DFT (PBEsol) gives CuAu-I-type GaAs0.5Sb0.5 a volume of 25.6 Å3/atom.